| Formula | Case | Theory | Remark | Stable charge with the Fermi level at the VBM of 4H-SiC [e] | Stable charge with the Fermi level at the CBM of 4H-SiC [e] |
|---|---|---|---|---|---|
| an O vacancy near the interface of nitrided SiO2 on the polar faces of 4H-SiC | 2.3 Å into the amorphous SiO2 from interface 2, the C face, (000-1), of 4H-SiC against nitrided SiO2, at a site bonded to 2 Si | TASK | one site in one model; shallow levels aren't counted | 2 | 0.00 |